Calculated properties

According to r²SCAN+rVV10//rev-vdW-DF2, NH3 adsorbed on Mo(110) precovered with 10.7 O per nm² (1.12 nm² cell) (remark: the same calculation in rev-vdW-DF2 missed its lab check on clean surfaces; the layer has a lower arrangement that the search missed) has an adsorption energy (negative if bound) of -1.44 eV and a change in adsorption energy from the clean surface (positive if weaker) of -0.23 eV.
At the r2SCAN level, substitutional C (C_Zr) in the off-centre configuration in hexagonal Zr₄Al₃ (P6/mmm, No. 191) (the 2e Zr site) (remark: not checked against measurements; a host atom left its site as it relaxed) shows a formation energy relative to that of C's most stable site (extreme Zr-rich limit, where a native defect costs no energy) of 1.84 eV, a formation energy relative to that of C's most stable site (extreme Al-rich limit, where a native defect costs no energy) of 0.50 eV and a formation energy relative to that of C's most stable site (chemical potentials midway between their two extremes) of 1.17 eV.
According to DD-r²SCAN, a vacancy of O next to a vacancy of Zr in monoclinic ZrO2 (P21/c) (in its lowest form at each charge) (remark: not checked against measurements) has a lowest principal value of the elastic dipole (positive if it expands the crystal) (charge -2, Fermi level at the valence band top) of 0.3 eV, a middle principal value of the elastic dipole (positive if it expands the crystal) (charge -2, Fermi level at the valence band top) of 3.7 eV and a highest principal value of the elastic dipole (positive if it expands the crystal) (charge -2, Fermi level at the valence band top) of 10.6 eV.
At the ωB97M-V without VV10//ωB97X-D3(BJ) level, gaseous Mo(NtBu)F2 (name: (tert-butylimido)difluoromolybdenum) (remark: not checked against measurements) shows a mean static electronic polarizability of 14.6 Å³.
At the harmonic transition-state theory on rev-vdW-DF2 level, the reaction Ru(CO)4* → Ru(CO)3* + CO* on Ru(0001) precovered with 3.9 H per nm² (1.02 nm² cell) (remark: this method missed its lab check on clean surfaces' barriers; a ligand is bound by another atom than usual; an adsorbed state may be short-lived; the search may have missed a lower arrangement of the layer; an earlier saddle may be higher; may be too fast, as any rise to the separated fragments isn't counted) shows a log10 of the forward rate constant in s⁻¹ (200 °C) of 10.2, a log10 of the forward rate constant in s⁻¹ (300 °C) of 10.9 and a log10 of the forward rate constant in s⁻¹ (400 °C) of 11.3.
At the rev-vdW-DF2 level, IrSi(011) (Si termination, axes b < a < c) with an OH adlayer (1.57 nm² cell) (remark: not checked against measurements; the surface itself rearranges; at best metastable in rev-vdW-DF2) shows a mean formation energy per adsorbate (12.7 per nm², against H2O(g) and H2(g)) of -0.59 eV.
According to harmonic transition-state theory on rev-vdW-DF2, the reaction AlH(iPr-amd)* → AlH* + iPr-amd* on Al/Ni-terminated NiAl(110) (iPr-amd: N,N'-diisopropylacetamidinate) (remark: this method missed its lab check on barriers; the saddle has no imaginary mode on a rigid slab) has a log10 of the forward rate constant in s⁻¹ (200 °C) of -8.2, a log10 of the forward rate constant in s⁻¹ (300 °C) of -4.8, a log10 of the forward rate constant in s⁻¹ (400 °C) of -2.4 and a log10 of the backward rate constant in s⁻¹ (300 °C, per site at unit coverages) of 3.8.
At the ωB97X-D3(BJ) level, gaseous CCl2BrI⁻ (doublet, anion of: bromodichloroiodomethane) shows a Hirshfeld spin population on the Br atom of 0.07 and a Hirshfeld spin population on the I atom of 0.41.
At the DD-PBE0 level, a hole-induced peroxide defect (self-trapped holes, net charge +2) in amorphous In-Ga-Zn oxide of atomic ratio In:Ga:Zn = 5:1:6 (on atoms within a few Å of an O site at the top of the valence band, originally bonded to Zn at 1.89 Å, Zn at 1.93 Å, Zn at 1.95 Å, Zn at 2.04 Å, Fermi level at the conduction band minimum, against the perfect film) (remark: a learned potential made the glass; not checked against measurements, and a related check on crystals missed; one site in one model) shows a formation energy (charge +2) of 3.53 eV.
At the r²SCAN + harmonic transition-state theory level, an O vacancy near the interface of amorphous HfO2 on amorphous Al2O3 (0.9 Å into the amorphous Al2O3 from interface 1, total charge +2, reaction: H in the O vacancy + H on a nearby anion → the vacancy + H2) (remark: one path at one site in one model; the reactants have a lower arrangement; only H's modes are counted, with one too many at the saddle; no tunnelling; not checked against measurements) shows a kinetic isotope effect on the forward rate, hydrogen over deuterium (at 125 °C) of 1.0 and a kinetic isotope effect on the forward rate, hydrogen over deuterium (at 400 °C) of 1.0.
At the RPBE//rev-vdW-DF2 level, the reaction Ru(Cp)* + H* → Ru* + CpH* on Ru/Si-terminated CsCl-type RuSi(110) (remark: the saddle is only one stage's, and another may be higher; DFT didn't follow the whole path) shows an activation barrier from the separately adsorbed reactants of 3.05 eV.
According to PBE0-D3(BJ)//ωB97X-D3(BJ), gaseous Y(SH)2 (name: bis(sulfanyl)yttrium) (remark: not checked against measurements) has a vertical ionization energy of 6.39 eV, an adiabatic ionization energy of 6.16 eV, a vertical electron affinity of 1.26 eV, an adiabatic electron affinity of 1.36 eV and an anion vertical detachment energy of 1.41 eV.
According to r²SCAN with HSE06 band edges, interstitial N in zinc-blende CdS (F-43m) (in the growth that favours it most, with chemical potentials relative to the elements of -1.03 eV for N) (remark: a lower state may be missing; not checked against measurements) has a formation energy with Fermi level at valence band top (charge +2) of 3.37 eV, a formation energy with Fermi level at valence band top (charge +1) of 3.20 eV, a formation energy with Fermi level at valence band top (charge 0) of 4.65 eV, a formation energy with Fermi level at valence band top (charge -1) of 7.18 eV and a formation energy with Fermi level in mid gap of 4.26 eV.
At the r²SCAN+rVV10 level, an Ir adatom on a free-standing 1H-MoS₂ monolayer with a single top-side S vacancy, biaxially stretched by 2% (where it lands from above) shows a Bader charge of Ir of -0.34 e, a Hirshfeld moment of Ir of 0.73 μB, a net spin moment of 1 μB and a shortest Ir-Mo distance of 2.49 Å.
According to PBEsol + Boltzmann transport with a constant mean free path, TiS (P-6m2) (r2SCAN structure) (remark: the same calculation in r2SCAN missed its lab check; a component's sign depends on the scattering that is assumed) has an ordinary weak-field Hall coefficient at 295 K (negative if electron-like) (field along a) of 41.9 ×10⁻¹⁰ m³/C, an ordinary weak-field Hall coefficient at 295 K (negative if electron-like) (field along c) of -4.78 ×10⁻¹⁰ m³/C and an ordinary weak-field Hall coefficient at 295 K (negative if electron-like) (averaged over directions) of 26.3 ×10⁻¹⁰ m³/C.
According to r²SCAN+rVV10, the reaction Al-O + H2O → Al-OH + H-O of one molecule with one Al-O bond in Al₃O₃N glass (at one 1.77 Å bond picked for a low product, with the attacked Al bonded to 3 O and 1 N, and the leaving O to 3 Al at angles of 92° and 134° to the bond) (remark: this method missed its lab check on reaction energies; a learned potential made the glass; other bonds change too; the search is unsure in glasses with a metal; the molecule splits at another bond first) has a reaction energy (from the free gas and the empty glass, negative if favourable) of -1.03 eV.
At the ωB97M-V/SMD//B3LYP-D4 with no outer waters level, aqueous [Zn(C3H5O3)(H2O)5]⁺ (octahedral, singlet, ligand bound by 1 carboxyl O, protonated at alcohol O; ligand, in any protonation state: L-lactate) shows an intrinsic atomic orbital charge on Zn of 1.57 e, an intrinsic atomic orbital charge on the L-lactate ligand of -0.8 e, a mean intrinsic atomic orbital charge per water ligand of 0.05 e and an intrinsic atomic orbital charge on the most positive H of 0.434 e.
According to HSE06, a Si dangling bond (backed by three Si, a centre of the Pb family) near the interface of Si2N2O on Si(001) (0.8 Å into the Si from interface 1, total charge 0, reaction: Si-H → H in one of that atom's back bonds) (remark: one path at one site in one model; the products have a lower arrangement; this method missed its lab check) has a reverse barrier of 0.05 eV and a reaction energy (final less initial state) of 1.70 eV.
According to CCSD(T)//ωB97X-D3(BJ), the gas-phase dissociation ZnEt(SH) → ZnEt + SH (remark: not checked against measurements) has a bond dissociation energy at 0 K of 3.72 eV.
At the scalar-relativistic r²SCAN level, a pair of neutral Be and Hg atoms in vacuum (lowest electronic state found) shows an energy of the next electron configuration found above the lowest (0.7 Å apart) of 0.88 eV, an energy of the next electron configuration found above the lowest (0.8 Å apart) of 0.52 eV, an energy of the next electron configuration found above the lowest (0.9 Å apart) of 0.28 eV, an energy of the next electron configuration found above the lowest (1 Å apart) of 0.27 eV, an energy of the next electron configuration found above the lowest (1.1 Å apart) of 0.29 eV and an energy of the next electron configuration found above the lowest (1.2 Å apart) of 0.28 eV.
According to ωB97X-D3(BJ), the gas-phase reaction between TiCl₄ and CH₃ yielding TiCl₃ and CH₃Cl by abstraction has a reaction entropy at 298 K and 1 bar of 21.8 J/(mol K) and a zero-point contribution to the reaction enthalpy of 16.4 kJ/mol.
At the LC-ωPBE level, a •C≡Si_3 centre near the polar-face 4H-SiC/SiO₂ interface (0.8 Å into the 4H-SiC from interface 2, the C face, (000-1), of 4H-SiC against SiO2, total charge 0, reaction: C• + H2 → C-H + H) (remark: one path at one site in one model; the products have a lower arrangement; the same calculation in HSE06 missed its lab check) shows an energy of the final state relative to the neutral dangling bond alone and H2 in the gas of 0.47 eV.
At the transition-state theory on optB88-vdW//r²SCAN+rVV10 level, the reaction Si-H* + Ru(dmpd)2 → Si-Ru(dmpd)* + Hdmpd (with further changes of bonds; Ru(dmpd)2 = bis(2,4-dimethylpentadienyl)ruthenium) on H/Si(100)-(2×1) at one H per dimer atom (1.18 nm² cell, gas at 10 Pa) (remark: r2SCAN+rVV10 missed its lab check on sticking probabilities; a lower path may exist; crowded by its periodic images; other bonds change too; the saddle may be that of another motion; with estimated vibrations) shows a log10 of the net rate per site in s⁻¹, ignoring competing reactions (150 °C) of -9.9, a log10 of the net rate per site in s⁻¹, ignoring competing reactions (250 °C) of -8.7, a log10 of the net rate per site in s⁻¹, ignoring competing reactions (350 °C) of -7.9 and a log10 of the net rate per site in s⁻¹, ignoring competing reactions (450 °C) of -7.2.
According to ωB97M-V/SMD//B3LYP-D4, the second intermediate in the aqueous cleavage of the Si-Ge bond of Si(GeH3)(OH)2-GeH3 (a cluster model of SiGe) by F⁻ (3 further explicit waters, etchant at 1 mol/L, associative path; at this point: with the bond broken and a new group on the center) has an intrinsic atomic orbital charge on the central Si of 1.61 e, an intrinsic atomic orbital charge on the leaving Ge of -0.36 e and a Si-F Wiberg bond order (new bond) of 0.60.